adsorbed 5-atom Mo cluster on the clean hexagonal La2O3 (0001) facet, most stable structure located, not reacted with the substrate | PBEsol (remark: the same calculation in r2SCAN+rVV10 missed its lab check; the program warned about an electronic state) | E_(N−1) + E1 − EN (adsorbed clusters and isolated adatom): 3.98 eV